Task: estimate the r²SCAN+U+rVV10 result for potassium manganese chromium chloride (KMnCrCl6) (P-31c).
Answer: principal EFG component V_zz at the Cl site 10.2 ×10²¹ V/m², Cl-site field-gradient asymmetry parameter 0.85, unsigned quadrupole coupling constant (QCC) of Cl 20.2 MHz and highest Cl NQR frequency 11.3 MHz

Q: What does DFT-r2SCAN give for CaNiGeH (P4/nmm)?
A: The mean Bader charge on calcium atoms is 1.45 e, the mean Bader charge on nickel atoms is -0.28 e, the mean Bader charge on germanium atoms is -0.42 e and the mean Bader charge on hydrogen atoms is -0.75 e.

Task: estimate the DFT-r2SCAN result for EuPt2(SO4)4 (C2/m).
Answer: magnetization 0.18 T and DOS spin polarization at E_F 100 %

Q: What does DFT-r2SCAN give for barium copper tungsten oxide (Ba2CuWO6) (C2/m)?
A: The effective mass of holes at 19° to the bc-plane normal is 1.6 m0, the m_h* (19° from c) is 6.5 m0 and the m_h* along b is 9.2 m0.

Task: estimate the DFT-r2SCAN result for PaMoO5 (C2/c).
Answer: net spin moment 0.00 Bohr magnetons per atom

Q: What does r²SCAN+rVV10 give for rubidium sodium thallium bromide (Rb2NaTlBr4) (P2/m)?
A: The electron effective mass for density of states calculations is 0.70 m0, the conduction-band effective DOS at 300 K is 1.5e+19 cm⁻³, the CB1–CB2 separation is 0.94 eV, the m_h* is 2.0 m0, the density-of-states mass m_d* for holes is 2.4 m0 and the effective density of states in the valence band at 300 K is 9.6e+19 cm⁻³.

Task: estimate the DFT-r2SCAN result for hafnium iron silicide (Hf3Fe2Si3) (Cmcm).
Answer: principal EFG component V_zz at the Fe site 1.37 ×10²¹ V/m² and Fe-site field-gradient asymmetry parameter 0.66

Q: What does r²SCAN+rVV10 give for C9H6FNO2 (P2_1/c)?
A: The principal EFG component V_zz at the N site is -4.92 ×10²¹ V/m², the N-site field-gradient asymmetry parameter is 0.36, the unsigned quadrupole coupling constant (QCC) of N is 2.43 MHz, the highest N NQR frequency is 2.04 MHz, the principal EFG component V_zz at the F site is 27.5 ×10²¹ V/m² and the F-site field-gradient asymmetry parameter is 0.17.

Q: What does DFT-r2SCAN give for TiNb2 (C2/m)?
A: The average QTAIM atomic volume of Ti is 12.4 Å3 and the average QTAIM atomic volume of Nb is 20.3 Å3.

Task: estimate the r²SCAN+U shifted to the HSE06 gap result for Na3CoF6 (P21/c).
Answer: a-axis refractive index at 589 nm 1.46, real part of the refractive index for E ∥ b at 589 nm 1.47 and refractive index along c* at a wavelength of 589 nm 1.47

Q: What does DFT-r2SCAN give for Y5Ru3 intermetallic (I4/mcm)?
A: The d_NN(Ru–Ru) is 2.44 angstrom and the Y–Ru nearest-neighbor distance is 2.89 angstrom.

Q: What does DFT-r2SCAN give for silver selenide (Ag5Se) (P-62m)?
A: The lightness in the CIE L*a*b* color space is 75, the redness (a*) is 0.00, the CIELAB b* (+ yellow, − blue) is 2 and the colour coordinate C* (CIELAB) is 2.

Q: What does DFT-r2SCAN give for ScPt2In intermetallic (P4/mmm)?
A: The density of states at the Fermi level is 0.41 per eV per atom.

Q: What does r²SCAN+rVV10 give for CaLa2CBi (P4/mmm)?
A: The optical reflectivity R at 450 nm is 37 %, the optical reflectivity R at 550 nm is 34 %, the optical reflectivity R at 633 nm is 31 % and the optical reflectivity R at 650 nm is 30 %.

Q: What does r²SCAN+U give for Tutton's salt Cs2Fe(SO4)2·6H2O?
A: The E above hull is 0.0 meV atom⁻¹ and the theoretical density is 2.82 g/cc.
As measured, it has a density of 2.791 g/cm³ (293 K).

Task: estimate the DFT-r2SCAN result for silver lead scandium fluoride (AgPbScF6) (P-31c).
Answer: unsigned quadrupole coupling constant (QCC) of Sc 2.91 MHz, highest Sc NQR frequency 0.623 MHz, principal EFG component V_zz at the F site -4.10 ×10²¹ V/m² and F-site field-gradient asymmetry parameter 0.65